{"formula": "monoclinic zirconia", "case": "substitutional Te on the O site (Te_O), charge -1, spin 1/2, on the O site with 3 Zr at a mean 2.09 Å, about C1 symmetry, nucleus: Zr with 7 O at 2.04 to 2.30 Å, 3.07 Å from the atom with the most spin", "xc": "PBEsol on HSE06 geometries", "remark": "hardly checked against measurements for such a metal; the orbital term is left out, and may be large; the isotropic part lacks core polarization", "Zr-91 spin-dipolar hyperfine constant A_dip (A∥ = A_iso + 2A_dip) [MHz]": -6.30}
{"formula": "HZO", "sg": "No. 7", "case": "N–Sc complex (N_O–Sc_Hf), polar orthorhombic phase, Hf and Zr in alternate (001) planes, charge +1, spin 1/2, on the O site with 2 Hf and 1 Zr at a mean 2.11 Å, about C1 symmetry, nucleus: Zr with 7 O at 2.04 to 2.44 Å, 3.25 Å from the atom with the most spin", "xc": "HSE06", "remark": "the isotropic part lacks core polarization", "Zr-91 spin-dipolar hyperfine constant A_dip (A∥ = A_iso + 2A_dip) [MHz]": -2.07}